the aqueous cleavage of the Si-O bond of SiF3-OSi(OH)3 (a cluster model of SiO2) by H3PO4 with H3O⁺, 3 further explicit waters, etchant at 1 mol/L, its parts already together, a second alternative to the lowest path found, associative path
functional: LC-ωPBE-D3(BJ)/SMD//B3LYP-D4
remark: this method missed its lab check
Gibbs energy barrier at 25 °C (largest rise from the reactants or any minimum reached first): 67.8 kJ/mol

intermediate of the gas-phase ligand exchange Ir(EtCp)(cod) + AlH3 → IrH(cod) + AlH2(EtCp), singlet, with both the old and the new bonds; cod: 1,5-cyclooctadiene
functional: PW6B95-D3(BJ)//ωB97X-D3(BJ)
remark: not checked against measurements
enthalpy at 298 K relative to the separated reactants: -60.3 kJ/mol

Si–C cleavage reaction of Si(OH)3-CH2SiH3 (a cluster modeling SiC or SiCO) with HF in water, 3 further explicit waters, etchant at 1 mol/L, an alternative to the lowest path found, associative path
functional: PBE0-D3(BJ)/SMD//B3LYP-D4
remark: this method missed its lab check
Gibbs energy barrier at 25 °C (largest rise from the reactants or any minimum reached first): 158.6 kJ/mol

M-phase (P21/c) Hf0.5Zr0.5O2 (-111) film with 6 layers of metal ions and vacuum on both sides, Hf and Zr in alternate planes, bare, doped with 2 In for Hf and 1 O vacancy per 44 Å² cell, dopants in the second cation layer
functional: r2SCAN on r2SCAN+rVV10 geometries
remark: not checked against measurements; includes a move of the O vacancy to the surface
solution energy (taking up bixbyite In2O3 and giving off monoclinic HfO2): 0.733 eV per In
change on doping in the vacuum-level step (face near the dopants minus far face): -0.75 eV

Co(CH2CHCH2)(CO)3(ads) → Co(CH2CHCH2)(CO)2(ads) + CO(ads) on CoSi2(111) (Si termination, Si precoverage 16.1 nm⁻²), 1.49 nm² cell
functional: harmonic transition-state theory on optB88-vdW//rev-vdW-DF2
remark: the same calculation in rev-vdW-DF2 missed its lab check on clean surfaces' barriers; the barrier may be too high, as the path starts above the reactants' lowest state; only an estimate, as no saddle converged; may be too fast, as any rise to the separated fragments isn't counted
log10 of the forward rate constant in s⁻¹ (200 °C): 6.0
log10 of the forward rate constant in s⁻¹ (300 °C): 7.6
log10 of the forward rate constant in s⁻¹ (400 °C): 8.7
log10 of the reaction probability per collision from the gas (300 °C): -1.9

pristine Cu(111), C atom (bonded to 3 H and O; one of 4 alike) of intact adsorbed Si(OMe)4, coverage 1.14 per nm²
functional: r2SCAN ΔSCF on r2SCAN+rVV10 geometries
remark: not checked against measurements
initial-state part of the C 1s shift (relative to C bonded to 3 H and O in gaseous Si(OMe)4, after adding the adsorbate-free surface's work function): 1.29 eV

Al3As4In (space group P-43m), F on the As site (FAs), an ordered alloy
functional: r²SCAN
distance from the F atom to its nearest neighbour, Al (charge +2): 1.90 Å
displacement of the F atom from the lattice site (charge +2): 0.94 Å
distance from the F atom to its nearest neighbour, Al (charge 0): 1.89 Å
displacement of the F atom from the lattice site (charge 0): 1.30 Å
distance from the F atom to its nearest neighbour, Al (charge -1): 1.82 Å
displacement of the F atom from the lattice site (charge -1): 1.42 Å

all-amorphous Al2O3-on-In3GaZn2O8 stack, O atom (bonded to 2 Al at 1.82 to 1.91 Å, 1 In at 2.16 Å and 1 Zn at 2.18 Å; 2.5 Å from the defect's centre; 0.6 Å into the amorphous Al2O3 from the interface) at an O vacancy (charge +2; 0.4 Å into the amorphous Al2O3 from the interface) in a stack
functional: HSE06
remark: one small model of the interface; includes a wider rearrangement of the stack
intrinsic-atomic-orbital (IAO) charge of O (ground state): -0.93 e

aqueous cleavage of the Si-O bond of Si(C(CH3)3)(CH3)2-OSiH3 (a cluster model of a silylated oxide or low-k film) by HF2⁻, 3 further explicit waters, etchant at 1 mol/L, direct path with no adduct
functional: ωB97M-V/SMD//B3LYP-D4
remark: this method missed its lab check
electronic energy of the reactant complex relative to the separated reactants: -27.1 kJ/mol
electronic energy of the transition state relative to the separated reactants (Si-F forms, Si-O breaks and H transfer): 44.7 kJ/mol
electronic energy of the product complex relative to the separated reactants: -32.9 kJ/mol

HI* → H* + I* on (CH3)3CN-precovered Mo(110) (2.9 (CH3)3CN/nm²), 1.75 nm² cell
functional: r2SCAN+rVV10//rev-vdW-DF2
remark: the same calculation in rev-vdW-DF2 missed its lab check on clean surfaces' barriers; the clean surface was searched harder than the layer; the saddle is mainly another motion than the bond's breaking; the clean surface's cell may differ in width; the clean surface's value is doubtful
energy of the transition state less that on the clean surface, both relative to the gas: 0.34 eV

gaseous AlMe(nBu), name: butyl(methyl)aluminium
functional: G0W0@ωB97X-D3(BJ)//ωB97X-D3(BJ)
remark: not checked against measurements
binding energy of occupied level 1 (counted from the highest, with levels of like energy grouped): 7.0 eV
binding energy of occupied level 2 (counted from the highest, with levels of like energy grouped): 9.4 eV
binding energy of occupied level 3 (counted from the highest, with levels of like energy grouped): 9.8 eV
binding energy of occupied level 4 (counted from the highest, with levels of like energy grouped): 11.6 eV
binding energy of occupied level 5 (counted from the highest, with levels of like energy grouped): 11.8 eV
binding energy of occupied level 6 (counted from the highest, with levels of like energy grouped): 12.0 eV

pristine (001) facet of monoclinic-phase ZrO2, etch step *ZrBr2 + HBr(g) → *ZrBr2-Br + H (on 1 O), where Br is shared with Zr (HBr splitting its H-Br bond; once the site has reacted with 2 HBr), 1.07 nm² cell
functional: HSE06-D3(BJ)//r2SCAN+rVV10
remark: not checked against measurements; a barrierless path may exist; the molecule first splits at other atoms; the product isn't quite the equation's; the saddle may be that of another motion; the surface is metastable, as it has a lower form
reverse barrier (from an intermediate): 0.36 eV

Mo at the Rh(111)/TiN(001) coincidence interface, one solute atom per 1.00 nm², matched at 16:11 surface cells, rotated by 4.3°, TiN strained by 2.4% and -0.8%
functional: r²SCAN
remark: not checked against measurements; an idealized interface, with no sites tried inside the TiN
segregation energy from a substitutional site in bulk Rh (negative if bound) (most stable site): -0.11 eV

bare Ir(111) surface, band of the symmetric Ir-N stretch of NH2 bonded to two Ir (2 modes per cell) at the reacting site after the step N2H4 → NH2* + NH2* (N2H4 dissociates at its N-N bond), 1.0 nm² cell
functional: PBEsol
remark: not checked against measurements; the product may have lower forms
infrared intensity (per cell, field normal to the surface): 0.0 km/mol

InGaZnO4 in the amorphous phase, O atom (bonded to 1 In, 2 Ga and 1 Zn; to 3 In and 1 Ga without the defect; 1.86 Å from the defect) at an O vacancy with one H 3.4 Å away (charge -1; as H on metal; the missing O was bonded to 3 In and 1 Ga; the metals nearest to the vacant site are Ga at 1.5 Å, Zn at 1.9 Å, Ga at 2.2 Å, Zn at 3.2 Å and Ga at 3.3 Å)
functional: HSE06 on r2SCAN geometries
remark: such values missed their lab check; a learned potential made the glass; metals trap two of the electrons, and in HSE06 such forms are almost never as stable as charge +1
quadrupole coupling C_Q of ¹⁷O: 4.26 MHz

beta-gallium(III) oxide (space group C2/m), Zr-O pair (Zr_Ga–O_i), charge 0, spin 1/2, on the Ga site with 6 O at a mean 2.00 Å, about C1 symmetry, nucleus: Ga with 5 O at 1.86 to 2.00 Å, 2.0 Å from the atom with the most spin
functional: HSE06
remark: this charge is never the stable one; the isotropic part lacks core polarization
isotropic ⁶⁹Ga hyperfine coupling a: -92.0 MHz
axial ⁶⁹Ga hyperfine coupling b (A∥ = a + 2b): -2.30 MHz

Nb diffusion along the Σ5(210)[001] STGB in fcc Rh
functional: r²SCAN
remark: this method missed its lab check
segregation energy from its most stable site in bulk Rh (negative if bound): -0.10 eV

amorphous mixed oxide of indium, gallium and zinc in the atomic proportions 1:2:1, Zn atom (bonded to 4 O; 2.70 Å from the defect) at an O vacancy holding one H (charge -1; as H on metal; the missing O was bonded to 1 In and 2 Ga; nearest metals Ga at 1.9 Å, In at 2.0 Å, Ga at 2.5 Å, Zn at 2.7 Å and In at 3.1 Å)
functional: r²SCAN
remark: such values missed their lab check; a learned potential made the glass; metals trap two of the electrons, and in HSE06 such forms are almost never as stable as charge +1; includes a lasting rearrangement of the glass
quadrupole coupling C_Q of ⁶⁷Zn: 13.0 MHz
field-gradient asymmetry η: 0.66

HfO2 on Si(001), O atom (bonded to 1 Si at 1.63 Å and 1 Hf at 1.98 Å with an angle of 148°; 3.2 Å from the defect's centre; 0.9 Å into the amorphous HfO2 from the interface) at a Si dangling bond (backed by three Si) (charge -1; 0.3 Å into the Si from the interface) in a stack
functional: HSE06 ΔSCF
remark: atoms' shifts narrowly missed their lab check; one small model of the interface
core-level O 1s binding-energy shift (relative to the same atom without the defect): -0.36 eV

nickel disilicide (space group Fm-3m), fluorite-type structure, in tension along [110], other stresses relaxed
functional: PBEsol
remark: the same calculation in r2SCAN missed its lab check; in r2SCAN an instability sets in before the peak
ideal tensile strength (first peak of the true stress): 21.9 GPa

tantalum mononitride (space group P-6m2), Ir interstitial (Ir_i)
functional: optB86b-vdW on r2SCAN geometries
remark: not checked against measurements; it pushes an atom of N off its site
solution energy (against bulk Ir): 12.18 eV

a Se vacancy with added H near the interface of amorphous Al2O3 on monolayer WSe2, 1.6 Å into the monolayer WSe2 from interface 1
functional: HSE06+D3(BJ)
remark: one site in one model; includes a wider rearrangement of the stack; the passivant doesn't stay bonded at the defect; the defect moves or rebonds away from this site; its depth differs with its charge; not checked against measurements
binding energy (positive if bound) relative to a free H atom (charge 0 before and after): 2.75 eV
binding energy (positive if bound) relative to a free H atom (Fermi level at the VBM of monolayer WSe2): 3.74 eV
binding energy (positive if bound) relative to a free H atom (Fermi level at mid-gap of monolayer WSe2): 2.87 eV

4H-SiC (space group P63mc), Ti on Si's site next to interstitial N, 4H polytype, charge +2, spin 1/2, on the quasi-cubic site of Si, about Cs symmetry, nucleus: C with 4 Si at 1.84 to 1.89 Å, 3.76 Å from the atom with the most spin, mean of 2 alike
functional: DD-PBE0 on HSE06 geometries
isotropic ¹³C hyperfine coupling a: 9.35 MHz
axial ¹³C hyperfine coupling b (A∥ = a + 2b): 2.41 MHz
net spin on the atom (in its Voronoi cell): 0.021 electrons

amorphous HfO2 on single-layer WSe2, added F atom (bonded to 3 W at 2.17 to 2.22 Å; 2.3 Å into the monolayer WSe2 from the interface) at a Se vacancy with added 2 F (charge 0; 1.3 Å into the monolayer WSe2 from the interface) in a stack
functional: HSE06 on HSE06+D3(BJ) geometries
remark: one small model of the interface
intrinsic-atomic-orbital (IAO) charge of F (ground state): -0.45 e